Calculated properties

| Compound | System | Method | Remark | Result |
|---|---|---|---|---|
| thermal ALD of ScSi on Sc/Si-terminated ScSi(010) (axes c < a < b) from Sc(MeCp)3, then SiH4, then H2 | doses: 10 Pa for 2 s then 100 Pa for 10 s then 100 Pa for 10 s, with 5 s purges | a mean-field microkinetic model on rev-vdW-DF2 (worse than guessing on published processes) | this model missed its lab check; the model has no silicide that is richer in Si; growth from the precursor alone may be false; the precursor already loosens a ligand as it lands; the model has no sink for the precursor's carbon, so any that stays limits growth; self-limited growth, with solid SiC favoured | net Sc growth per cycle (400 °C) 0.35 atoms/nm² |
| O3 adsorbed on bare ZrN(100) | coverage 0.73 per nm², intact | rev-vdW-DF2 | the program warned about an electronic state; at best metastable, as a reacted form is lower in r2SCAN+rVV10 | shortest bond from adsorbate O to surface Zr 2.27 Å |
| BaF2(111) | reaction Ba(CH3)* + F* + CH4(g) → Ba(CH3)2* + HF(g) at a top Ba atom (originally bonded to 7 F), 1.48 nm² cell | RPBE//r²SCAN+rVV10 | not checked against measurements | reaction energy of the ligand's uptake 3.23 eV |
| initially bare Au(111), after adsorbing 4.6 F per nm² | removal of one surface atom as Au(g), 0.87 nm² cell | RPBE//r²SCAN+rVV10 | not checked against measurements; an upper bound | removal energy (at the easiest site found, with any ligands taken from the surface) 2.44 eV |